Calculated properties

1. Ga38AsN37 [P3]: r²SCAN modulus of rigidity (G) 110 GPa, modulus of elasticity 278 GPa